Calculated properties

V2Co [I4/mcm, tetragonal] / HSE12+SOC / calculated band gap: 0.00 eV
VW4S9Te [R3m, rhombohedral] / rev-vdW-DF2 / volume: 18.4 Å³ per atom
Pt2PbGa2 [P6_3/mmc, hexagonal] / PET-MAD-S 1.6 (machine-learned potential) / elastic constant C44: 52.52 GPa / Poisson's ratio (Hill average): 0.351 / longitudinal speed of sound in a polycrystal: 3.483 km/s / transverse speed of sound in a polycrystal: 1.670 km/s / elastic Debye temperature: 207.6 K
Fe4IrPd3 [P4/mmm] / PBEsol / density of states within about 0.2 eV of the Fermi level: 0.841 states/eV per atom / spin polarisation near the Fermi level: -14.09 % / largest spin moment on one atom: 2.947 μB